Calculated properties

rVV10 run on orthorhombic black P, +1.5% shear strain between [100] and [001] finished: DOS within ~0.2 eV of EF = 0.022 states/eV per atom, elastic strain energy = 0.759 meV/atom, tangential stress = 0.794 GPa
PBEsol run on NaLi₂Ta₃O₆ [#8] finished: hole effective mass (harmonic mean over directions) = 0.700 m0, G_VRH = 91.21 GPa, VRH-averaged elastic modulus E = 230.7 GPa, Poisson's ratio (Hill) = 0.265, aggregate compressional wave velocity VP = 5.537 km/s
rev-vdW-DF2 run on Nb₂IrCo₅ [#38] finished: calculated energy gap = 0.0 eV
HISS run on HgSnBiAs [I212121] finished: calculated energy gap = 0.0 eV
PBEsol run on NaAcTe2 [P63/mmc] finished: C13 = 15.78 GPa, C33 = 45.50 GPa, C44 = 3.81 GPa, Poisson's ratio (Hill) = 0.347, aggregate compressional wave velocity VP = 2.629 km/s, polycrystalline transverse sound velocity = 1.272 km/s
r²SCAN+D3(BJ) run on CsTiO₆Br [#149] (remark: doubtful) finished: hole effective mass (harmonic mean over directions) = 3.214 m0
r2SCAN run on PdB [#129] finished: ρ(300 K) = 15 micro-ohm cm
HSE12s run on Ti₂Ag [#139], -1.5% uniaxial strain along [001] finished: DOS within ~0.2 eV of EF = 0.371 states/eV per atom, average vF = 5.199 10⁵ m/s, elastic strain energy = 0.668 meV/atom, uniaxial stress σ (positive in tension) = -0.729 GPa
MACE-MPA-0 (machine-learned potential) run on KNa₂H₃ [#71] finished: E_form = -0.2 eV atom⁻¹
HSE06 run on beta-HgS finished: maximum phonon frequency at Γ (simulation cell) = 277.8 cm-1
LC-ωPBE run on AuIn₃As₂Te₂ [#115], +2.25% shear strain between [110] and [001] finished: calculated energy gap = 4.3 eV
HISS run on Ga₄AlN₃Sb₂ [#160] finished: calculated energy gap = 0.0 eV
r2SCAN run on SrAu₂SiS₃Se [#1] finished: bulk modulus B = 26 GPa
SCAN run on MgIrCu₂ [#123] finished: E_form = -0.1 eV atom⁻¹
AM05 run on Mn₄Rh₄BiSb₃ [#215] finished: DOS within ~0.4 eV of EF = 0.653 states/eV per atom, DOS spin polarization near EF = 14.00 %, largest local magnetic moment (spin contribution) = 3.491 μB
r²SCAN+D3(BJ)-ATM run on Mg₂LaTaO₆ [#14] (remark: doubtful: it includes the strain energy of another functional's geometry) finished: E_form = -3.2 eV atom⁻¹
DD-RSH-CAM run on chalcopyrite ZnSiAs₂ [#122], at 2 GPa finished: calculated direct band gap = 1.739 eV; vs observed: ZnSiAs2 (chalcopyrite, I-42d) at ambient pressure: smallest direct gap 2.13 eV (298 K)
TASK run on InGa₃SbAs₃ [#6] finished: hole effective mass (harmonic mean over directions) = 0.107 m0
HSE06 run on PbGeTe4 [I422], +1% biaxial strain in the (001) plane (remark: without LO-TO splitting) finished: ω_max(Γ) = 183 cm-1
PBEsol run on Lu₂SiSe [#166] finished: C13 = 52.05 GPa, C33 = 128.6 GPa, C44 = 69.20 GPa, polarization-averaged intraband plasma energy = 2.879 eV, intraband plasma frequency ωp (E ∥ ab) = 3.088 eV, bare c-axis plasma frequency ωp,c = 2.407 eV
r2SCAN run on SbGaSO6 [P312] (remark: without LO-TO splitting) finished: ω_max(Γ) = 731 cm-1
PBEsol run on Sc₄NO₃ [#221] finished: Poisson's ratio (Hill) = 0.218, aggregate compressional wave velocity VP = 9.142 km/s, polycrystalline transverse sound velocity = 5.488 km/s, elastic Debye temperature θD = 817.4 K
rev-vdW-DF2 run on InAl₃AsP₃ [#38] finished: lowest ω_opt(Γ) (< 0 if imaginary) = 64.09 cm-1
r²SCAN+D3(BJ)-ATM run on Ca2V2O7 [P-1], -1% biaxial strain in the (001) plane finished: one-third of the trace of the high-frequency dielectric tensor = 3.802, long-wavelength refractive index n∞ averaged over polarisation directions = 1.950
rSCAN run on Mg₃CdTe₃S [#160] finished: E_form = -1.0 eV atom⁻¹
BEEF-vdW run on Li₂LaBiTe₄ [#10] finished: electron effective mass m* = 0.28 m0
PBEsol run on Hf₂Zr₂CN₃ [#65] finished: ρ(300 K) = 12 micro-ohm cm
PET-MAD-S 1.6 (machine-learned potential) run on InCdGaF₆ [#149], +2.4% biaxial strain in the (0001) plane finished: mean atomic volume = 17 Å³/atom
HSE06 run on PtAg2 [Cmcm] (remark: doubtful: it includes the strain energy of another functional's geometry) finished: E_form = 0.0 eV atom⁻¹
HSE06 run on Na2WO4 [I-42m] finished: calculated direct band gap = 6.487 eV
GW (G0W0@r²SCAN) run on Cd₃Zn₃S₂Te₄ [#156], +2.25% shear strain between [1-100] and [0001] finished: calculated energy gap = 1.0 eV
r2SCAN run on RhCu2Al [P4mm] finished: resistivity–mean free path product in the basal plane = 10.64 10⁻¹⁶ Ω m², out-of-plane (c-axis) ρλ product = 21.25 10⁻¹⁶ Ω m²